r2SCAN+rVV10//rev-vdW-DF2 run on solid Ce(dmap)4, molecular crystal structure, sp. gr. P6122, primitive cell containing 6 f.u. (remark: the same calculation in rev-vdW-DF2 missed its lab check on differences between like compounds) finished: E_sub (no ZPE or thermal corrections) = 139.2 kJ/mol, molar enthalpy of sublimation at T = 298 K, taken as the electronic sublimation energy minus 2RT = 134.3 kJ/mol
rev-vdW-DF2 run on solid FePb2(hfac)6, molecular crystal, space group P-1, 1 formula unit per primitive cell, an ordered model of a disordered crystal (remark: this method missed its lab check on differences between like compounds; this functional's sublimation energies depend on the pseudopotentials) finished: E_sub (no ZPE or thermal corrections) = 204.2 kJ/mol, solid-to-gas enthalpy change at 298 K = 198.8 kJ/mol, energy required to separate the crystal into isolated molecules frozen at their crystal geometry = 237.6 kJ/mol, energy change on relaxing an isolated molecule from its crystal geometry = -33.4 kJ/mol